Q: What does PBEsol give for the band of the O-H stretch of hydrogen-bonded OH bonded to Si (the lower in wavenumber of 2 such; one mode per cell) at the reacting site before the step O-H* + SiMe3(OEt) → O-SiMe2(OEt)* + CH4 on amorphous SiO2 with 4.1 OH per nm² (1.5 nm² cell) (remark: not checked against measurements; one small patch, and a learned potential made the glass)?
A: The integrated IR absorption intensity per cell, polarised along the surface normal is 0.1 km/mol.